Simulation summary

Compound; Method; Result
trigonal Ta2C(10-10) on a rhombohedral Ga2O3(10-11) substrate; r2SCAN+rVV10; "shortest distance across 1.96 Å; interface dipole -0.46 eV"
cubic LaSe(100) on a rhombohedral RbLuSe2(0001) substrate; r2SCAN+rVV10; "shortest distance across 3.52 Å; interface dipole 0.84 eV"
hexagonal Cr2AlC(0001) on a cubic Mg2Ge(111) substrate; r2SCAN+rVV10; "shortest distance across 2.52 Å; interface dipole 1.95 eV"
Fm-3m TaN(100) on I-42d AgInTe2(001); r2SCAN+rVV10; "shortest distance across 2.79 Å; interface dipole -2.29 eV"
cubic HoS(100) on a tetragonal PtS(101) substrate; r2SCAN+rVV10; "shortest distance across 2.63 Å; interface dipole -2.69 eV"
Fm-3m InTe(111) on P63/mmc MoS2(0001); r2SCAN+rVV10; "shortest distance across 3.27 Å; interface dipole -0.58 eV"
tetragonal Pa(110) on a cubic CdSe(111)A substrate; r2SCAN+rVV10; "shortest distance across 2.82 Å; interface dipole -0.61 eV"
cubic PaN(100) on a cubic MgAl2O4(100) substrate; r2SCAN+rVV10; shortest distance across 2.14 Å